At the optB88-vdW//rev-vdW-DF2 level, Br loss from SiBr3I* to give SiBr2I* and Br* on the Si-terminated (10-11) facet of hexagonal-phase MoSi2 (remark: not checked against measurements; the surface itself rearranges) shows a reaction energy (each species adsorbed separately) of -1.24 eV.